BaSrMn2O6 in P-6m2, #187, antiferromagnetic order between adjacent (0001) planes / r2SCAN meta-GGA / density 5.445 g/cm³ / mean distance to the nearest neighbour 2.063 Å
Ru6GaSn in P-6m2 / GGA-PBEsol / density 11.58 g/cm³ / mean distance to the nearest neighbour 2.681 Å / lattice constant a 5.493 Å / lattice constant c 4.362 Å / mean distance from the Ru site to its 12 nearest neighbours 2.722 Å
HfNbSi2 in Pmc2_1, #26 / GGA-PBE / density 8.332 g/cm³ / mean distance to the nearest neighbour 2.544 Å / lattice constant a 3.765 Å / lattice constant b 5.151 Å / lattice constant c 6.731 Å / mean distance from the Hf site to its 7 nearest neighbours 2.714 Å
Hf2Si4C3Ge3 in P3m1, #156 / rev-vdW-DF2 / density 6.198 g/cm³ / mean distance to the nearest neighbour 2.122 Å / lattice constant a 3.305 Å / lattice constant c 20.49 Å / mean distance from the Hf site to its first shell of neighbours 2.267 Å